At the r2SCAN meta-GGA level, Au3Sr6P (P2_1/c) shows a mean Bader charge (Sr) of 1.30 e, a mean Bader charge (Au) of -1.90 e and a mean Bader charge (P) of -2.13 e.
At the r2SCAN meta-GGA level, Zn2Co7Sc3 (R-3m) shows a mean Bader charge (Sc) of 1.54 e, a mean Bader charge (Co) of -0.58 e and a mean Bader charge (Zn) of -0.28 e.
At the r2SCAN+rVV10 level, InTe (P-6m2) shows a mean Bader charge (In) of 0.57 e and a mean Bader charge (Te) of -0.57 e.
At the r2SCAN+U level, NpTl2Cs3Cl9 (P-3m1) shows a mean Bader charge (Cs) of 0.91 e, a mean Bader charge (Tl) of 0.72 e, a mean Bader charge (Np) of 2.33 e and a mean Bader charge (Cl) of -0.72 e.
According to r2SCAN meta-GGA, ScB12H12 (C2/c) has a mean Bader charge (Sc) of 1.59 e, a mean Bader charge (B) of 0.49 e and a mean Bader charge (H) of -0.63 e.
According to r2SCAN meta-GGA, In2AgSr3Ba3 (P-62m) has a mean Bader charge (Ba) of 0.89 e, a mean Bader charge (Sr) of 1.18 e, a mean Bader charge (Ag) of -1.91 e and a mean Bader charge (In) of -2.15 e.
At the r2SCAN meta-GGA level, Rb2Mg(H2P2O7)2·2H2O (P-1) shows a mean Bader charge (Rb) of 0.91 e, a mean Bader charge (Mg) of 1.79 e, a mean Bader charge (H) of 0.65 e, a mean Bader charge (P) of 3.87 e and a mean Bader charge (O) of -1.52 e.
According to r2SCAN meta-GGA, Ce2CaS2F4 (I4/mmm) has a mean Bader charge (Ca) of 1.70 e, a mean Bader charge (Ce) of 2.06 e, a mean Bader charge (S) of -1.24 e and a mean Bader charge (F) of -0.84 e.
At the r2SCAN meta-GGA level, Zn2Au6Cu (C2/m) shows a mean Bader charge (Cu) of 0.34 e, a mean Bader charge (Au) of -0.28 e and a mean Bader charge (Zn) of 0.69 e.
At the r2SCAN meta-GGA level, ZrK2O3 (Pnma) shows a mean Bader charge (K) of 0.84 e, a mean Bader charge (Zr) of 2.48 e and a mean Bader charge (O) of -1.38 e.
According to r2SCAN meta-GGA, Ti5Nb (Cmmm) has a mean Bader charge (Ti) of 0.25 e and a mean Bader charge (Nb) of -1.26 e.
At the r2SCAN meta-GGA level, Sc6YLa (P-6m2) shows a mean Bader charge (La) of 0.03 e.
At the r2SCAN+rVV10 level, Bi2Ca6AsP (P2_1/c) shows a mean Bader charge (Ca) of 1.41 e, a mean Bader charge (Bi) of -2.07 e, a mean Bader charge (As) of -2.14 e and a mean Bader charge (P) of -2.17 e.
According to r2SCAN+rVV10, Sc2At3 (C2/m) has a mean Bader charge (Sc) of 0.98 e and a mean Bader charge (At) of -0.65 e.
According to r2SCAN meta-GGA, In2Ag7Mg3 (I4/mmm) has a mean Bader charge (Mg) of 1.58 e, a mean Bader charge (Ag) of -0.69 e and a mean Bader charge (In) of 0.05 e.
According to r2SCAN+rVV10, Pu3NpRb3Te8 (R-3m) has a mean Bader charge (Rb) of 0.79 e, a mean Bader charge (Np) of 1.72 e, a mean Bader charge (Pu) of 1.62 e and a mean Bader charge (Te) of -1.12 e.
According to r2SCAN+rVV10, BaBi4O6Br2 (I4/mmm) has a mean Bader charge (Ba) of 1.59 e, a mean Bader charge (Bi) of 1.80 e, a mean Bader charge (O) of -1.25 e and a mean Bader charge (Br) of -0.66 e.
At the r2SCAN meta-GGA level, CrCu3Te2S2 (Cmm2) shows a mean Bader charge (Cu) of 0.38 e, a mean Bader charge (Cr) of 1.07 e, a mean Bader charge (Te) of -0.32 e and a mean Bader charge (S) of -0.79 e.
At the r2SCAN meta-GGA level, Zn3Au9Sr2 (C222) shows a mean Bader charge (Sr) of 1.45 e, a mean Bader charge (Au) of -0.50 e and a mean Bader charge (Zn) of 0.54 e.
At the r2SCAN+rVV10 level, UYSr2S6 (P2_1/c) shows a mean Bader charge (Sr) of 1.57 e, a mean Bader charge (Y) of 2.03 e, a mean Bader charge (U) of 2.20 e and a mean Bader charge (S) of -1.23 e.
According to r2SCAN meta-GGA, Ca2HfRuO6 (P21/c) has a mean Bader charge (Ca) of 1.60 e, a mean Bader charge (Hf) of 2.64 e, a mean Bader charge (Ru) of 1.88 e and a mean Bader charge (O) of -1.29 e.
At the r2SCAN+rVV10 level, Ag2BaS2 (I4_1/amd) shows a mean Bader charge (Ag) of 0.28 e, a mean Bader charge (Ba) of 1.49 e and a mean Bader charge (S) of -1.02 e.
At the r2SCAN+rVV10 level, C5H12F5N2P (Cc) shows a mean Bader charge (C) of 0.42 e, a mean Bader charge (H) of 0.07 e, a mean Bader charge (P) of 3.77 e, a mean Bader charge (N) of -1.26 e and a mean Bader charge (F) of -0.83 e.
At the r2SCAN+U level, PuCoRbCl6 (P312) shows a mean Bader charge (Rb) of 0.90 e, a mean Bader charge (Co) of 1.29 e, a mean Bader charge (Pu) of 2.07 e and a mean Bader charge (Cl) of -0.71 e.